HfMgRb2O4 (space group Pnnm, orthorhombic) | r2SCAN meta-GGA | net magnetization: 0.00 μB per atom
RuMn3TiP4 (space group Cmcm, orthorhombic) | r²SCAN+rVV10 (remark: the magnetic order is undecided) | net magnetization: 0.00 μB per atom